DFT results

* SrAl7 [#225]: r2SCAN elastic constant (C11) 105 GPa, elastic constant (C12) 40.3 GPa, elastic constant (C44) 52.1 GPa
* LaPdAuSn [#164]: r2SCAN elastic constant (C11) 142 GPa, elastic constant (C12) 77.7 GPa, elastic constant (C13) 71.1 GPa, elastic constant (C33) 89.6 GPa, elastic constant (C44) 27.1 GPa, elastic constant (C14) -9.3 GPa
* Eu3Y(PO4)4 [#8]: r2SCAN elastic constant (C44) 39.7 GPa, elastic constant (C55) 103 GPa, elastic constant (C66) 32.1 GPa, elastic constant (C15) 17.7 GPa, elastic constant (C25) 30.9 GPa, elastic constant (C35) 28.0 GPa
* Sc2Te5O13 [P-1]: r2SCAN+rVV10 elastic constant (C44) 30.7 GPa, elastic constant (C55) 47.1 GPa, elastic constant (C66) 34.0 GPa, elastic constant (C14) 5.0 GPa, elastic constant (C15) -7.5 GPa, elastic constant (C16) -8.0 GPa
* Sc3RuAl2 [#123]: r2SCAN elastic constant (C11) 172 GPa, elastic constant (C12) 70.2 GPa, elastic constant (C13) 76.1 GPa, elastic constant (C33) 128 GPa, elastic constant (C44) 85.3 GPa, elastic constant (C66) 87.6 GPa
* La3MoN5 [#140]: r2SCAN elastic constant (C11) 207 GPa, elastic constant (C12) 65.7 GPa, elastic constant (C13) 94.9 GPa, elastic constant (C33) 242 GPa, elastic constant (C44) 75.7 GPa, elastic constant (C66) 51.4 GPa
* CaLaAuTe3 [Cmcm]: r2SCAN+rVV10 elastic constant (C11) 85.4 GPa, elastic constant (C12) 30.0 GPa, elastic constant (C13) 18.5 GPa, elastic constant (C22) 65.0 GPa, elastic constant (C23) 32.0 GPa, elastic constant (C33) 67.4 GPa
* chervetite (Pb2V2O7): r2SCAN elastic constant (C11) 89.0 GPa, elastic constant (C12) 14.2 GPa, elastic constant (C13) 29.4 GPa, elastic constant (C22) 83.6 GPa, elastic constant (C23) 33.9 GPa, elastic constant (C33) 114 GPa